Simulation summary

PBEsol run on ordered In0.25Al0.75As0.25P0.75 in Pmm2 finished: Hill-averaged shear modulus GH = 40.45 GPa, Young's modulus E in the Hill approximation = 103.5 GPa, mixing energy relative to InAl3As4 and InAl3P4 in the Pmm2 structure = 4.698 meV per atom, polycrystalline Poisson's ratio ν (Hill average) = 0.279, Vickers hardness (empirical model) = 6.107 GPa, polycrystalline longitudinal sound velocity = 6.227 km/s
PET-OMat-S (machine-learned potential) run on Zr-Ag-In-Sn compound Zr2Ag2InSn3 in Fmmm finished: Hill-averaged shear modulus GH = 27.61 GPa, Young's modulus E in the Hill approximation = 74.27 GPa, highest zone-center phonon frequency of the computed cell = 197.5 cm^-1, mixing energy relative to ZrAgIn2 and ZrAgSn2 in the P4/mmm structure = -10.91 meV per atom, polycrystalline Poisson's ratio ν (Hill average) = 0.345, polycrystalline longitudinal sound velocity = 3.736 km/s
MACE-MPA-0+D3(BJ) (machine-learned potential) run on CaOCl in C2/m finished: Hill-averaged shear modulus GH = 20.35 GPa, Young's modulus E in the Hill approximation = 51.78 GPa, polycrystalline Poisson's ratio ν (Hill average) = 0.273
MACE-MPA-0 (machine-learned potential) run on cobalt ruthenium nickel silicide (CoRu3Ni4Si4) in Pm finished: Hill-averaged shear modulus GH = 91.77 GPa, Young's modulus E in the Hill approximation = 241.5 GPa, highest zone-center phonon frequency of the computed cell = 374.9 cm^-1, mixing energy relative to CoNiSi and RuNiSi in the Pnma structure = 16.16 meV per atom, polycrystalline Poisson's ratio ν (Hill average) = 0.316, polycrystalline longitudinal sound velocity = 6.386 km/s
PET-MAD-S 1.6 (machine-learned potential) run on V-Mo compound V4Mo in R-3m finished: Hill-averaged shear modulus GH = 44.00 GPa, Young's modulus E in the Hill approximation = 120.6 GPa, elastic stiffness coefficient c11 = 211.3 GPa, elastic stiffness coefficient c12 = 123.1 GPa, elastic stiffness coefficient c13 = 131.0 GPa, elastic stiffness coefficient c33 = 201.7 GPa
PBEsol run on ZnHgSe2 in Cm finished: Hill-averaged shear modulus GH = 19.17 GPa, Young's modulus E in the Hill approximation = 51.66 GPa, highest zone-center phonon frequency of the computed cell = 208.4 cm^-1, mixing energy relative to ZnSe and HgSe in the P63mc structure = 20.39 meV per atom, polycrystalline Poisson's ratio ν (Hill average) = 0.347, polycrystalline longitudinal sound velocity = 3.442 km/s
SevenNet-0 (machine-learned potential) run on HfTi5Ga6 in Immm finished: Hill-averaged shear modulus GH = 18.99 GPa, Young's modulus E in the Hill approximation = 54.08 GPa, polycrystalline Poisson's ratio ν (Hill average) = 0.424, polycrystalline longitudinal sound velocity = 4.482 km/s, polycrystalline transverse sound velocity = 1.628 km/s, elastic Debye temperature θD = 217.8 K
MACE-MPA-0 (machine-learned potential) run on Mg4CoIr3Sn4 in I-42m finished: Hill-averaged shear modulus GH = 23.29 GPa, Young's modulus E in the Hill approximation = 63.56 GPa, highest zone-center phonon frequency of the computed cell = 239.5 cm^-1, mixing energy relative to MgCoSn and MgIrSn in the P4/nmm structure = 0.475 meV per atom, polycrystalline Poisson's ratio ν (Hill average) = 0.364
MEAM (force field) run on Pd-Ni compound PdNi4 in I4/mmm finished: Hill-averaged shear modulus GH = 81.17 GPa, Young's modulus E in the Hill approximation = 212.8 GPa, elastic stiffness coefficient c11 = 325.7 GPa, elastic stiffness coefficient c12 = 97.23 GPa, elastic stiffness coefficient c13 = 150.0 GPa, elastic stiffness coefficient c33 = 242.2 GPa
PET-MAD-S 1.6 (machine-learned potential) run on Ba-Ag-Au-In compound Ba3Ag3AuIn2 in Cm finished: Hill-averaged shear modulus GH = 14.73 GPa, Young's modulus E in the Hill approximation = 38.99 GPa, highest zone-center phonon frequency of the computed cell = 135.8 cm^-1, mixing energy relative to Ba3Au4In2 and Ba3Ag4In2 in the C2/m structure = -6.373 meV per atom, polycrystalline Poisson's ratio ν (Hill average) = 0.324, polycrystalline longitudinal sound velocity = 2.815 km/s
PET-OMat-S (machine-learned potential) run on Fe-Pt-Au compound FePt2Au in P4/mmm finished: Hill-averaged shear modulus GH = 52.00 GPa, Young's modulus E in the Hill approximation = 141.3 GPa, elastic stiffness coefficient c11 = 259.9 GPa, elastic stiffness coefficient c12 = 93.45 GPa, elastic stiffness coefficient c13 = 141.5 GPa, elastic stiffness coefficient c33 = 226.6 GPa
PET-OMat-S (machine-learned potential) run on Mg4GaPb in P4/mmm finished: Hill-averaged shear modulus GH = 19.75 GPa, Young's modulus E in the Hill approximation = 50.73 GPa, elastic stiffness coefficient c11 = 65.20 GPa, elastic stiffness coefficient c12 = 22.79 GPa, elastic stiffness coefficient c13 = 28.42 GPa, elastic stiffness coefficient c33 = 62.99 GPa